Calculated properties

[rev-vdW-DF2] the reaction TaBr* + H* → Ta* + HBr* on Si-terminated TaSi2(10-12) (remark: the saddle is mainly another motion than the bond's breaking): Ta-Br bond length in the transition state (breaking bond) = 4.81 angstrom, length of the forming Br-H bond in the transition state = 1.45 angstrom, TS imaginary mode frequency with a frozen slab (absolute value) = 110 cm^-1, net adsorbate charge at the transition state from Bader analysis = 0.54 e, zero-point energy correction to the forward activation energy = -0.04 eV
[rev-vdW-DF2] splitting of chemisorbed TaBr3 into adsorbed TaBr2 and a bromine adatom on Al-terminated Al3Ta(110): Ta-Br bond length in the transition state (breaking bond) = 3.57 angstrom, TS imaginary mode frequency with a frozen slab (absolute value) = 45 cm^-1, net adsorbate charge at the transition state from Bader analysis = -1.51 e, zero-point energy correction to the forward activation energy = -0.01 eV